According to RPBE, Mg at the Σ17 (410)[001] symmetric tilt grain boundary in fcc Cu (1.26 solute atoms per nm²) (remark: the same calculation in r2SCAN missed its lab check) has a strongest-binding-site segregation energy, relative to the most stable site in bulk Cu (negative if bound) of -0.85 eV.